Simulation summary

GGA-PBE gives In<sub>2</sub>AlAs<sub>2</sub>Sb (P3m1) (remark: doubtful: it includes the strain energy of another functional's geometry) a formation energy from the elements of -0.2 eV per atom.

GGA-PBE predicts that HfZrTi<sub>2</sub>Si<sub>2</sub>Ge<sub>2</sub> (Pm) (1 + 1 superlattice) has a formation energy from the elements of -0.7 eV per atom.

DFT-LDA predicts that TaWCN (P3m1) (4 + 4 superlattice) has a formation energy from the elements of -0.2 eV per atom.

MACE-MPA-0 (machine-learned potential) predicts that a 2D sheet of GeSb<sub>2</sub>STe<sub>3</sub> (remark: doubtful: it includes the strain energy of another functional's geometry) has a formation energy from the elements of -0.1 eV per atom.

GGA-PBE predicts that MoWO<sub>6</sub> (P2<sub>1</sub>/m) (2 + 2 superlattice) (remark: doubtful: it includes the strain energy of another functional's geometry) has a formation energy from the elements of -2.0 eV per atom.

GGA-PBE predicts that PdPtBiSn (P3m1) (3 + 3 superlattice) has a formation energy from the elements of -0.4 eV per atom.

GGA-PBE predicts that LaGdPt2Bi2 (P-4m2) (1 + 1 superlattice) has a formation energy from the elements of -1.0 eV per atom.

PBE+D3(BJ) gives HfZrCl<sub>8</sub> (P-1) (2 + 2 superlattice) a formation energy from the elements of -1.9 eV per atom.

GGA-PBE predicts that YNiC<sub>2</sub> (Amm2) has a formation energy from the elements of -0.4 eV per atom.

GGA-PBEsol predicts that Mg<sub>2</sub>ZnCdO<sub>4</sub> (P-4m2) (1 + 1 superlattice) has a formation energy from the elements of -2.0 eV per atom.

PET-OMat-S (machine-learned potential) predicts that La<sub>2</sub>PbSn<sub>5</sub> (Pmmm) has a formation energy from the elements of -0.6 eV per atom.

GGA-PBE gives Co2Ni2SiGe3 (P1) (2 + 2 superlattice) a formation energy from the elements of -0.3 eV per atom.